{"formula": "La2Au4Zn2AlGa", "sg": "C222", "case": "+5.4% shear strain between [100] and [010]", "xc": "r²SCAN", "E(ε) − E(0) [meV/atom]": 6.208, "shear component of the stress tensor [GPa]": 1.740}